First-principles data

r2SCAN+U run on VSF3 (P21/c) finished: gap slope with pressure = 39.1 meV/GPa, calculated gap slope with log volume = -1.71 eV, calculated least direct gap slope with log volume = -1.98 eV, log moment slope with log volume = 0.02, hydrostatic bulk modulus = 43.8 GPa
r2SCAN run on Gd3ONTe2 (Pnma) finished: gap slope with pressure = -12.1 meV/GPa, calculated gap slope with log volume = 0.77 eV, calculated least direct gap slope with log volume = 0.85 eV, log moment slope with log volume = 0.01, hydrostatic bulk modulus = 63.3 GPa
r2SCAN+rVV10 run on BaSrGeS4 (P21/m) finished: gap slope with pressure = -23.4 meV/GPa, calculated gap slope with log volume = 0.88 eV, hydrostatic bulk modulus = 37.6 GPa
r2SCAN+rVV10 run on C10H6N6O3 (P-1) finished: gap slope with pressure = -111 meV/GPa, calculated gap slope with log volume = 1.38 eV, calculated least direct gap slope with log volume = 1.10 eV, hydrostatic bulk modulus = 12.5 GPa